First-principles data

1. Ag (Im3̄m, No. 229), under uniaxial strain of +2.4% in the [001] direction: LDA near-Fermi-level density of states (DOS, window half-width ≈ 0.2 eV) 0.283 states/eV per atom, Fermi-surface average of vF 13.68 10⁵ m/s, σ_uniaxial (tensile > 0) -1.360 GPa
2. Sr₂AsBr (R3̄m, No. 166): LDA (remark: doubtful: it includes the strain energy of another functional's geometry) formation energy -1.71 eV per atom
3. In₂PtGeO₆ (R3, No. 146), +3.6% [0001] uniaxial strain, lateral dimensions fixed: HISS+SOC (remark: doubtful: the cell isn't fully relaxed) calculated energy band gap 1.12 eV
4. Ti4AlSn (P-6m2): SevenNet-0 (machine-learned potential) Hill shear modulus 19.34 GPa, VRH Young's modulus 54.87 GPa, C11 138.4 GPa, C12 114.7 GPa, C13 78.60 GPa, C33 188.1 GPa
5. Ag2ReF6 (P-3m1): r2SCAN magnetic moment 0.33 Bohr magnetons per atom
6. YLa₂O₂ (I4/mmm, No. 139): LDA formation energy -2.22 eV per atom
7. hexagonal GeSb₄Te₇ (P3̄m1, No. 164), sheared by +2.25% between the [112̄0] and [11̄00] axes: r2SCAN+rVV10 strain-induced change in total energy 1.572 meV atom⁻¹, shearing stress (τ) 0.700 GPa
8. Ba₂HgSbBi (Cmc2₁, No. 36), (001)-plane biaxial strain: -1.5%: r2SCAN strain-induced change in total energy 3.114 meV atom⁻¹, average of the two in-plane principal stresses (tension taken as positive) -0.820 GPa